Ca₄Ni₃(CN)₂C (C2/m) / r2SCAN (remark: metallic, and in good metals electrons carry most of the heat) / B/G 2.21 / v_l 5.99 km s⁻¹ / shear-wave speed c_s 3.18 km s⁻¹ / Debye velocity 3.56 km s⁻¹ / Debye temp. 431 K / minimum lattice thermal conductivity 1.1 W m⁻¹ K⁻¹